First-principles data

Mn diffusion along the Σ7 (111) twist grain boundary in fcc Cu by RPBE (remark: the same calculation in r2SCAN missed its lab check) → substitutional manganese energy relative to the most stable manganese state there 0.00 eV, energy of the Mn–vacancy pair on the Cu lattice sites above the Mn ground-state configuration there 0.21 eV